* tetragonal BaN2SrZn [I4mm]: PBEsol minimum optical phonon frequency ω_min at the Γ point (imaginary modes negative) 86.26 cm⁻¹
* orthorhombic AuCu2Zr [Pmm2]: PET-MAD-S 1.6 (machine-learned potential) (remark: doubtful: it relaxed to a cell whose proportions differ from the given one's by over 8%) minimum optical phonon frequency ω_min at the Γ point (imaginary modes negative) 94.76 cm⁻¹
* rhombohedral AsB5N2P2 [R3m]: PBEsol minimum optical phonon frequency ω_min at the Γ point (imaginary modes negative) 129.8 cm⁻¹
* Sc4As3S [Cmmm], +2% biaxial strain in the (001) plane: PET-MAD-S 1.6 (machine-learned potential) minimum optical phonon frequency ω_min at the Γ point (imaginary modes negative) 101.0 cm⁻¹
* rhombohedral ClF2La [R-3m]: CHGNet 0.3.0+D3(BJ) (machine-learned potential) minimum optical phonon frequency ω_min at the Γ point (imaginary modes negative) 52.89 cm⁻¹
* rhombohedral HfNb3Se6 [R-3]: PBEsol minimum optical phonon frequency ω_min at the Γ point (imaginary modes negative) 58.22 cm⁻¹
* tetragonal FeLaSb2 [P4/nmm]: PBEsol (remark: not the ground state; doubtful) minimum optical phonon frequency ω_min at the Γ point (imaginary modes negative) 63.68 cm⁻¹
* tetragonal BaF5Lu [P4/mmm]: PBEsol minimum optical phonon frequency ω_min at the Γ point (imaginary modes negative) 79.81 cm⁻¹, one-third of the trace of the high-frequency dielectric tensor 2.764, zero-frequency electronic refractive index (directional average) 1.663, linear birefringence (e-ray index minus o-ray index) -0.027
* cubic OPb3Sn [Pm-3m]: PBEsol minimum optical phonon frequency ω_min at the Γ point (imaginary modes negative) 34.59 cm⁻¹
* α-bismuth telluride, at p = 3 GPa: rVV10 minimum optical phonon frequency ω_min at the Γ point (imaginary modes negative) 44.54 cm⁻¹, mean phonon thermal conductivity κ_ph at a temperature of 300 K 2.780 W/m·K, basal-plane (⊥ c) lattice thermal conductivity at room temperature 2.877 W/m·K, c-axis phonon thermal conductivity κ_ph at room temperature 2.585 W/m·K, mean phonon thermal conductivity κ_ph at room temperature, excluding phonon-isotope scattering 2.805 W/m·K; vs experiment: Bi2Te3 (R-3m) at ambient pressure: thermal conductivity = 1.5 W/(m K) (in the basal plane, 300 K, lattice part), thermal conductivity = 1.01 W/(m K) (single crystal, along c, lattice part); Bi2Te3 (hexagonal layered, R-3m) at ambient pressure: thermal conductivity = 2 W/(m K)
* orthorhombic RhV [Cmmm], under biaxial strain of +1.5% in the (100) plane: PBEsol minimum optical phonon frequency ω_min at the Γ point (imaginary modes negative) 137.4 cm⁻¹
* monoclinic H4S2SeTeY4 [C2/m], fixed La4S2TeSeH4 cell: r²SCAN minimum optical phonon frequency ω_min at the Γ point (imaginary modes negative) 69.25 cm⁻¹, one-third of the trace of the high-frequency dielectric tensor 7.475, zero-frequency electronic refractive index (directional average) 2.734
* hexagonal Hf2NZn [P6_3/mmc], at p = 3 GPa: PET-OMat-S (machine-learned potential) minimum optical phonon frequency ω_min at the Γ point (imaginary modes negative) 40.96 cm⁻¹
* orthorhombic BaN8OSi6 [Imm2], -3.6% equibiaxial strain in (001), other strain components zero: r²SCAN minimum optical phonon frequency ω_min at the Γ point (imaginary modes negative) 87.60 cm⁻¹, one-third of the trace of the high-frequency dielectric tensor 3.992, zero-frequency electronic refractive index (directional average) 1.998
* trigonal Cd2HgSe3 [P3m1]: PBEsol minimum optical phonon frequency ω_min at the Γ point (imaginary modes negative) 23.87 cm⁻¹, mean phonon thermal conductivity κ_ph at a temperature of 300 K 2.141 W/m·K, basal-plane (⊥ c) lattice thermal conductivity at room temperature 2.307 W/m·K, mean phonon thermal conductivity κ_ph at room temperature, excluding phonon-isotope scattering 2.163 W/m·K
* tetragonal InLaOSe2 [P4/nmm]: MACE-MPA-0 (machine-learned potential) minimum optical phonon frequency ω_min at the Γ point (imaginary modes negative) -32.23 cm⁻¹
* orthorhombic AlAs4In4P [Imm2]: r²SCAN minimum optical phonon frequency ω_min at the Γ point (imaginary modes negative) 47.12 cm⁻¹
* hexagonal AgCuGa2O4 [P-6m2], -3.6% equibiaxial strain in (0001), other strain components zero: PBEsol minimum optical phonon frequency ω_min at the Γ point (imaginary modes negative) 37.70 cm⁻¹
* orthorhombic Cu5Mg [Cmmm], fixed MgNi5 cell: r²SCAN minimum optical phonon frequency ω_min at the Γ point (imaginary modes negative) 172.0 cm⁻¹
* AlPO4 [P21]: r²SCAN minimum optical phonon frequency ω_min at the Γ point (imaginary modes negative) 44.69 cm⁻¹
* tetragonal C2Ge3La2SiW4 [I4mm], ε_[110] = +0.8%, uniaxial: PBEsol minimum optical phonon frequency ω_min at the Γ point (imaginary modes negative) 82.17 cm⁻¹
* trigonal HfSe6Te2Zr3 [P3m1], under biaxial strain of -1.5% in the (0001) plane: r²SCAN+D3(BJ) minimum optical phonon frequency ω_min at the Γ point (imaginary modes negative) 15.93 cm⁻¹
* rock-salt gallium nitride, +4.5% equibiaxial strain in (110), other strain components zero: PBEsol minimum optical phonon frequency ω_min at the Γ point (imaginary modes negative) -144.2 cm⁻¹
* monoclinic Ag2InTa [P2/m]: r²SCAN minimum optical phonon frequency ω_min at the Γ point (imaginary modes negative) 10.87 cm⁻¹
* orthorhombic AuSi [Immm]: HSEsol minimum optical phonon frequency ω_min at the Γ point (imaginary modes negative) 41.82 cm⁻¹
* rhombohedral Ag2CsF6Rh [R-3]: r²SCAN minimum optical phonon frequency ω_min at the Γ point (imaginary modes negative) 41.08 cm⁻¹, one-third of the trace of the high-frequency dielectric tensor 2.907, zero-frequency electronic refractive index (directional average) 1.705, linear birefringence (e-ray index minus o-ray index) -0.021
* Ca2LaCu [P4mm]: PBEsol minimum optical phonon frequency ω_min at the Γ point (imaginary modes negative) 76.99 cm⁻¹, basal-plane ρ_e-ph at room temperature 109.4 μΩ cm, phonon-limited resistivity along the c axis at room temperature 130.0 μΩ cm, electron-phonon interaction constant lambda 0.733, electron mean free path at room temperature 1.624 nm
* PtF4 [Fdd2]: r²SCAN minimum optical phonon frequency ω_min at the Γ point (imaginary modes negative) 79.27 cm⁻¹, one-third of the trace of the high-frequency dielectric tensor 3.615, zero-frequency electronic refractive index (directional average) 1.901
* rhombohedral MgN2Zr [R-3m], at p = 15 GPa: r²SCAN minimum optical phonon frequency ω_min at the Γ point (imaginary modes negative) 200.8 cm⁻¹, mean phonon thermal conductivity κ_ph at a temperature of 300 K 29.68 W/m·K, basal-plane (⊥ c) lattice thermal conductivity at room temperature 33.21 W/m·K, c-axis phonon thermal conductivity κ_ph at room temperature 22.62 W/m·K, mean phonon thermal conductivity κ_ph at room temperature, excluding phonon-isotope scattering 31.55 W/m·K
* rutile SnO2 [P42/mnm], at 4.5 GPa: r²SCAN minimum optical phonon frequency ω_min at the Γ point (imaginary modes negative) 101.1 cm⁻¹
* orthorhombic O5SeY2 [Aem2], fixed Bi2SeO5 cell: rVV10 minimum optical phonon frequency ω_min at the Γ point (imaginary modes negative) -83.83 cm⁻¹
* rhombohedral FeNb2V3 [R-3m], under biaxial strain of -3% in the (0001) plane: PBEsol minimum optical phonon frequency ω_min at the Γ point (imaginary modes negative) 168.2 cm⁻¹